Calculated properties

1. InZn4Cu5 (No. 123): MACE-MPA-0 (machine-learned potential) energy of formation -0.05 eV per atom
2. ZnNiCl6 (No. 148): SCAN+rVV10 (remark: doubtful: it includes the strain energy of another functional's geometry) energy of formation -0.80 eV per atom
3. MnZnF4 (P-1): SOGGA11 (remark: not the ground state; doubtful: it includes the strain energy of another functional's geometry) energy of formation -1.98 eV per atom
4. SrB2PbSe6 (R-3): DFT (LDA) (remark: doubtful: it includes the strain energy of another functional's geometry) energy of formation -0.34 eV per atom
5. Ga2In3As5 (No. 5): PET-OMat-S (machine-learned potential) energy of formation -0.27 eV per atom
6. Al2MnBa2O6 (No. 166): OFR2 (remark: doubtful: it includes the strain energy of another functional's geometry) energy of formation -2.46 eV per atom
7. Al2PtIrMg4 (No. 187): r2SCAN+rVV10 (remark: doubtful: it includes the strain energy of another functional's geometry) energy of formation -0.65 eV per atom
8. Lu2N (No. 186): DFT (r2SCAN) energy of formation -1.28 eV per atom
9. Al2ZnTe4 (No. 111): PET-OMAD-S (machine-learned potential) energy of formation -0.40 eV per atom
10. Zn2CuBa (No. 160): rSCAN energy of formation -0.17 eV per atom
11. PdSe (P63/mmc): DFT (LDA) energy of formation -0.30 eV per atom
12. LaBaNSe (No. 29): DFT-PBEsol energy of formation -1.60 eV per atom
13. Al2Fe3Ge (R-3m): PET-OMat-S (machine-learned potential) (remark: not the ground state) energy of formation -0.16 eV per atom
14. C12H8Br2AuN4 (No. 2): rVV10 (remark: doubtful: the cells may be in different spin or electronic states, so their differences needn't come from the stated change) energy of formation -0.02 eV per atom
15. AuTi4AsO2 (No. 187): DFT-PBEsol energy of formation -1.58 eV per atom
16. RuNaS3 (No. 148): DFT (r2SCAN) energy of formation -0.57 eV per atom
17. Ni4CoPtFe2 (No. 123): mBEEF (remark: doubtful: it includes the strain energy of another functional's geometry) energy of formation -0.20 eV per atom
18. ZnSbSe2I (No. 12): hybrid DFT (HSE06) energy of formation -0.47 eV per atom
19. Cu2SiS2Te (No. 44): hybrid DFT (HSE06) energy of formation -0.44 eV per atom
20. LaY2RhPd2Sn3 (Amm2): DFT (LDA) energy of formation -0.99 eV per atom
21. Ru12La (No. 139): hybrid DFT (HSE06) (remark: doubtful: it includes the strain energy of another functional's geometry) energy of formation 0.23 eV per atom
22. HgCdO2 (No. 129): DFT-PBEsol energy of formation -0.64 eV per atom
23. Sc4Pb3O9 (No. 146): DFT (r2SCAN) energy of formation -2.79 eV per atom
24. Sn3Co2 (No. 167): DFT-PBEsol energy of formation -0.06 eV per atom